With rev-vdW-DF2, we obtain for the band of the skeletal bend at CH bonded to two C and Ru (mixed with the bend of CH bonded to two C and Ru; the highest in wavenumber of 4 such; 2 modes per cell) at the reacting site after the step RuCp2 → C10H9Ru* + H* (RuCp2 dissociates at a C-H bond of a ring) on bare Ru(0001) (1.0 nm² cell) (remark: not checked against measurements; the product may have lower forms) an IR intensity per cell from the dynamic dipole normal to the surface of 0.0 km/mol.